DFT results

Calculations on Ge2MnTe4 [R-3m, #166] (+0.5% biaxial strain in the (0001) plane) with PBEsol+DMFT yield a largest long-lived d-shell local moment in the paramagnetic state of 3.626 Bohr magnetons and a highest instantaneous on-site magnetic moment of the d electrons of 3.773 Bohr magnetons.

With PBEsol+DMFT, we obtain for Ca2CdCuO4 [Cmmm, #65] a largest long-lived d-shell local moment in the paramagnetic state of 0.110 Bohr magnetons, a highest instantaneous on-site magnetic moment of the d electrons of 0.673 Bohr magnetons and a m*/m_band of 1.226.

With PBEsol+DMFT, we obtain for W4CoAl3 [Cm, #8] a largest long-lived d-shell local moment in the paramagnetic state of 0.681 Bohr magnetons, a highest instantaneous on-site magnetic moment of the d electrons of 1.552 Bohr magnetons and a m*/m_band of 1.411.

With PBEsol+DMFT, we obtain for C15 HfCo2 a largest long-lived d-shell local moment in the paramagnetic state of 0.295 Bohr magnetons, a highest instantaneous on-site magnetic moment of the d electrons of 1.491 Bohr magnetons and a m*/m_band of 1.461.

With PBEsol+DMFT, we obtain for MnRhAu [P4/nmm, #129] a largest long-lived d-shell local moment in the paramagnetic state of 3.698 Bohr magnetons and a highest instantaneous on-site magnetic moment of the d electrons of 3.837 Bohr magnetons.

With PBEsol+DMFT, we obtain for Fe7Co2Al3 [C2/m, #12] a largest long-lived d-shell local moment in the paramagnetic state of 2.310 Bohr magnetons and a highest instantaneous on-site magnetic moment of the d electrons of 2.603 Bohr magnetons.

Calculations on PtCuF4 [Immm, #71] (+1.5% uniaxial strain along [100]) with PBEsol+DMFT yield a largest long-lived d-shell local moment in the paramagnetic state of 0.963 Bohr magnetons and a highest instantaneous on-site magnetic moment of the d electrons of 0.994 Bohr magnetons.

With PBEsol+DMFT, we obtain for RbMnVF6 [P312, #149] a largest long-lived d-shell local moment in the paramagnetic state of 4.914 Bohr magnetons and a highest instantaneous on-site magnetic moment of the d electrons of 4.922 Bohr magnetons.

Calculations on CoRh2Se2O2 [Imma, #74] with PBEsol+DMFT yield a largest long-lived d-shell local moment in the paramagnetic state of 1.242 Bohr magnetons, a highest instantaneous on-site magnetic moment of the d electrons of 1.767 Bohr magnetons and a m*/m_band of 2.672.

Calculations on TiIr3Ga2 [P4/mmm, #123] (at 5 GPa) with PBEsol+DMFT yield a largest long-lived d-shell local moment in the paramagnetic state of 0.134 Bohr magnetons, a highest instantaneous on-site magnetic moment of the d electrons of 1.548 Bohr magnetons and a m*/m_band of 1.102.

With PBEsol+DMFT, we obtain for CaRh3Sn2 [P6/mmm, #191] a largest long-lived d-shell local moment in the paramagnetic state of 0.048 Bohr magnetons, a highest instantaneous on-site magnetic moment of the d electrons of 1.116 Bohr magnetons and a m*/m_band of 1.104.

With PBEsol+DMFT, we obtain for VNiAs [Pnma, #62] (+2% uniaxial strain along [100]) a largest long-lived d-shell local moment in the paramagnetic state of 0.293 Bohr magnetons, a highest instantaneous on-site magnetic moment of the d electrons of 1.944 Bohr magnetons and a m*/m_band of 1.367.

With PBEsol+DMFT, we obtain for NiIn2SnO6 [R3, #146] a largest long-lived d-shell local moment in the paramagnetic state of 1.886 Bohr magnetons and a highest instantaneous on-site magnetic moment of the d electrons of 1.917 Bohr magnetons.

Calculations on TiCo4Pt [F-43m, #216] (-1.5% biaxial strain in the (111) plane) with PBEsol+DMFT yield a largest long-lived d-shell local moment in the paramagnetic state of 0.622 Bohr magnetons, a highest instantaneous on-site magnetic moment of the d electrons of 1.609 Bohr magnetons and a m*/m_band of 1.899.

Calculations on BaVNiP2 [I-4m2, #119] (+2% biaxial strain in the (001) plane, other dimensions held) with PBEsol+DMFT yield a largest long-lived d-shell local moment in the paramagnetic state of 0.814 Bohr magnetons, a highest instantaneous on-site magnetic moment of the d electrons of 2.020 Bohr magnetons and a m*/m_band of 1.766.

Calculations on TaNiPt [C2/m] (+1% biaxial strain in the (001) plane) with PBEsol+DMFT yield a largest long-lived d-shell local moment in the paramagnetic state of 0.057 Bohr magnetons, a highest instantaneous on-site magnetic moment of the d electrons of 1.046 Bohr magnetons and a m*/m_band of 1.134.